First-principles data

| Crystal | Space group | System | Theory | Remark | Result |
|---|---|---|---|---|---|
| Ge(100)-(2×1), with one H on each dimer atom | - | etch step (*Ge)GeF3 + H2O(g) → *GeH + GeF3(OH)(g) (H2O breaking the last Ge-Ge back bond; once the site has reacted with 2 HF), 1.28 nm² cell | r2SCAN+rVV10 | - | zero-point energy term ΔZPE in the reaction barrier from the adsorbed state -0.15 eV; ZPE correction to the transition-state energy relative to the separated reactants -0.08 eV; zero-point energy correction to the adsorption energy prior to reaction 0.07 eV |
| single Mo adatom on Si-substituted Co(0001) (Si in 1/4 of the top layer) | - | - | RPBE | the added element's arrangement is assumed | shortest distance to an Co atom at the most stable adsorption site 2.20 Å; adatom z coordinate at its ground-state site, with the clean surface's topmost atom at z = 0 1.52 Å; net atomic charge from Bader analysis at the most stable site 0.24 e; absolute Hirshfeld spin moment of the adatom at its most stable site 0.49 μB |
| tetragonal (P42/nmc) HfO2 with La on 6.25% of the cation sites and compensating vacancies on 1.56% of the O sites | - | stress-free, one quasi-random Hf30La2O63 cell | DFT (PBEsol) | the same calculation in r2SCAN+rVV10 missed its lab check; the tetragonal cell is distorted, and is tetragonal only on average | mean static dielectric constant at fixed strain 38.9; smallest eigenvalue of the static εr tensor at zero strain change 26.1; middle principal static relative permittivity at fixed strain 34.1; ε_max^S (static, largest principal value) 56.5 |
| reactant complex of the gas-phase ligand exchange Ir(acac)(CO)2 + Al(CH3)2Cl → IrCl(CO)2 + Al(acac)(CH3)2 | - | singlet; acac: acetylacetonate | ωB97M-V//ωB97X-D3(BJ) | not checked against measurements | relative enthalpy at 298 K (vs. separated reactants) -70.8 kJ/mol |
| bare RuAl(110) | - | C atom (in C4F3; bonded to 2 C, and to Ru of the surface) of reacted hexafluorobutadiene (split into 3 × F (on Al and Ru) and C4F3 (on Al and Ru)), coverage 1.00 per nm² | r2SCAN+rVV10 | other products may be lower | C-C bond length (min) 1.33 Å; d_max(C–C) 1.43 Å; adsorbate–surface C–Ru bond length 2.15 Å; vertical offset Δz from the highest non-H atom of the pre-adsorption surface 1.9 Å |
| h-BN | P6₃/mmc | Sc substitutional on B | hybrid DFT (HSE06) | - | luminescence band width at room temperature for capture of a hole by the defect with charge -1 0.78 eV |
| β-Si₃N₄ | P6₃/m | complex formed by a P substitutional on Si and a H interstitial, in its lowest form at each charge | DFT (r2SCAN) | not checked against measurements | transition level (0/2-) above Ev 3.64 eV; pressure coefficient of the energy separation from the VBM up to the (0/-2) level 14 meV/GPa; pressure coefficient of the depth of the (0/-2) charge transition level below the conduction band edge 1 meV/GPa |
| Pd₂Al₃ | P-3m1 | stoichiometric crystal | RPBE + transition-state theory with r2SCAN vibrations | the same calculation in r2SCAN missed its lab check on diffusion in compounds; a lower path may exist | Arrhenius activation energy of the basal-plane mass-transport diffusion coefficient of complete formula units (not a tracer coefficient) at 300 °C 2.37 eV; log10 of the mass-transport (not tracer) diffusion coefficient of whole formula units in cm²/s at 100 °C in the basal plane -31.3; log10 of the mass-transport (not tracer) diffusion coefficient of whole formula units in cm²/s at 300 °C in the basal plane -20.2; log10 of the mass-transport (not tracer) diffusion coefficient of whole formula units in cm²/s at 400 °C in the basal plane -17.1 |
| Ta₂N | P-3m1 | vacancies created by randomly removing Ta atoms, 6.1 per 100 lattice sites, or 9% of the Ta sites | DFT (PBEsol) | - | RMS atomic displacement from lattice sites 0.07 Å; largest principal strain against the perfect crystal at equal volume (in any cell, uncertain by up to 2 points) 0.9 % |
| the reaction TiBr4* + AlH3* → AlH3Br* + TiBr3* on Al-terminated Al3Ti(110) | - | - | r2SCAN+rVV10//rev-vdW-DF2 | this method puts whole depositions too far uphill; may include the slab's own magnetism; the program warned about an electronic state | energy of reaction with all species adsorbed separately 0.01 eV |
| amorphous HfO₂ surface at a coverage of 6.7 OH per nm² | - | O atom (in C5HF6O2; bonded to C, and to Hf of the surface) of reacted hexafluoroacetylacetone (enol) (split into C5HF6O2 (on Hf) and H (on O)), coverage 0.84 per nm² | HSE06 ΔSCF on r2SCAN+rVV10 geometries | its lab check passed, but had no case like this; one small patch, and a learned potential made the glass; other products may be lower | EB(O 1s) (adsorbate-free surface E_vac = 0, calibrated to one experimental line) 536.35 eV; XPS chemical shift of O 1s from the substrate component 2.00 eV |
| gas-phase oxidative addition Mo(CH2CHCH2)Cp(CO) + CH3OH → MoH(CH2CHCH2)(CH3O)Cp(CO) | - | - | ωB97M-V//ωB97X-D3(BJ) | - | Eckart tunneling correction factor for the highest transition state at 100 °C 2; Eckart tunneling correction factor for the highest transition state at 200 °C 1.5; Eckart tunneling correction factor for the highest transition state at 300 °C 1.4; Eckart tunneling correction factor for the highest transition state at 400 °C 1.2 |
| amorphous In-Ga-Zn-O (In:Ga:Zn = 5:1:3) | - | O atom (neighbours Zn at 1.97 Å (which has 4 O), In at 2.13 Å (5 O), In at 2.22 Å (4 O), In at 2.35 Å (6 O); 2.66 Å from the defect) at an O vacancy (charge 0; the missing O was bonded to 3 In and 1 Ga; nearest metals In at 2.0 Å, In at 2.1 Å, In at 2.3 Å, Ga at 2.6 Å and In at 3.5 Å) | r2SCAN with a full core hole | such values missed their lab check; a learned potential made the glass; it may ionize in a larger cell | O K-edge onset energy relative to that of the same atom in the defect-free cell -0.50 eV; centre-of-gravity shift of the O K-edge absorption spectrum with respect to the same atom in the defect-free cell -0.33 eV |
| reaction Ru(C6H6)(chd)* → Ru(cyclo[CCHCHCHCHCH])(chd)* + H* on Ru(0001) precovered with 1.3 chd per nm² | - | 1.59 nm² cell, chd: 1,3-cyclohexadiene | RPBE//rev-vdW-DF2 | the search may have missed a lower arrangement of the layer; any barrier to entering the layer is left out | saddle-point energy with respect to the gaseous reactant 1.29 eV |
| SiO₂(0001) (α-quartz) with a surface hydroxyl density of 9.7 nm⁻² in the form of geminal silanols | - | etch step (*O)2Si(OH)2 + HF(g) → (*O)2SiF(OH) + H2O(g) (HF replacing OH), 1.44 nm² cell | rev-vdW-DF2//r2SCAN+rVV10 | r2SCAN+rVV10 missed its lab check on barriers | Ea from the adsorbed state 1.02 eV; saddle-point energy relative to the separated reactants 0.48 eV; barrier for the reverse step, starting from the adsorbed products 0.99 eV |
| Ru–Pt pair (neutral atoms, isolated) | - | lowest electronic state found, head-on collision, by centre-of-mass energy | scalar-relativistic r2SCAN | not checked against measurements | distance of closest approach r0 at E = 300 eV 0.963 Å; distance of closest approach r0 at E = 1000 eV 0.734 Å; distance of closest approach r0 at E = 3000 eV 0.538 Å |
| the gas-phase dissociative ionization e⁻ + LaOF → LaF + O⁺ + 2 e⁻ | - | - | ωB97M-V//ωB97X-D3(BJ) | not checked against measurements; spin-contaminated | thermodynamic threshold energy at 0 K 21.05 eV |
| amorphous In-Ga-Zn-O (In:Ga:Zn = 2:2:1) | - | O atom (bonded to 3 Ga at 1.84 to 1.99 Å), defect-free, quenched sample 5 | r2SCAN with semicore states | such values missed their lab check; a learned potential made the glass | nuclear quadrupole coupling constant C_Q of ¹⁷O 5.40 MHz |
| interstitial oxygen atom in a metal–insulator–metal structure of orthorhombic Hf₀.₅Zr₀.₅O₂ and W(001) electrodes | - | 2.9 Å inside the electrode from interface 1, 7.5×10¹³ per cm² | DFT (PBEsol) | one site in one model | Bader partial charge of O -1.28 e |
| surface reaction NH₃_ads → NH₂_ads + H_ads on Rh(111) with 6.0 × 10¹⁴ cm⁻² of preadsorbed NH | - | 1.01 nm² cell | rev-vdW-DF2 | this method missed its lab check on clean surfaces' barriers | activation energy (Ea) relative to the adsorbed reactant state 1.22 eV; activation barrier for the back reaction starting from separately adsorbed products 0.97 eV; saddle-point energy with respect to the gaseous reactant 0.53 eV; ΔETS relative to the clean surface (gas-phase reference for both) 0.30 eV |
| near-surface B diffusion into the Al-terminated Al₃Ta(110) slab | - | 1.4 B atoms/nm², from its most stable site up to 2.15 Å deep to that 2.15 to 5 Å deep | BEEF-vdW on rescaled rev-vdW-DF2 geometries | not checked against measurements | overall ΔE‡ (no ZPE correction) 2.65 eV |
| AlN(10-10) slab, initially bare, with F surface coverage of 6.5 atoms per square nanometre | - | 0.93 nm² cell | r2SCAN+rVV10 | a rebuilt layer, which a real surface needn't reach; from a provisional projection | arithmetic mean of the F-Al ICOHP over added F atoms bonded to 1 Al -7.46 eV; ICOBI bond index of the F–Al bonds, averaged over added F with Al coordination number 1 0.60 |
| gas-phase dissociation SiHEt2⁺ → SiEt2⁺ + H | - | - | ωB97M-V//ωB97X-D3(BJ) | not checked against measurements | fragmentation energy at 0 K 3.86 eV |
| hcp Ru(0001) / 7 atomic planes of Ta-terminated rock-salt TaN(111) / hcp Ru(0001) junction | - | listed from the bottom up, matched at 4:3:4 surface cells, strained by up to 0.3%, each crystal's close-packed rows turned from the last one's by 30° then 30° | LAK + Landauer transport | the same calculation in r2SCAN missed its lab check on sharp joins of pure metals; an idealized interface | areal resistance 1.20 fΩ m²; mean reflection coefficient for electrons 66.7 %; area-normalized Landauer conductance 0.5559 ×10¹⁵ S/m² |